r²SCAN predicts that Al_Zr–Ta_Zr in monoclinic zirconia [P2_1/c, monoclinic] (net charge 0 e) (remark: such values missed their lab check, which had only other elements) has an initial-state shift in Zr 3d core-electron binding energy (ΔCEBE) from its perfect-crystal value, for a single atom 3.1 Å from the defect center of 0.25 eV and an initial-state shift in Zr 3d core-electron binding energy (ΔCEBE) from its perfect-crystal value, for a single atom 4.3 Å from the defect center of -0.12 eV. r²SCAN predicts that Al_Hf–Y_Hf in HZO [Pc, monoclinic] (polar orthorhombic phase, alternating Hf/Zr (001) layers, charge state -2) (remark: such values missed their lab check, which had only other elements) has an initial-state shift in Zr 3d core-electron binding energy (ΔCEBE) from its perfect-crystal value, for a single atom 2.9 Å from the defect center of -0.37 eV and an initial-state shift in Hf 4f core-electron binding energy (ΔCEBE) from its perfect-crystal value, for a single atom 4.2 Å from the defect center of -0.51 eV.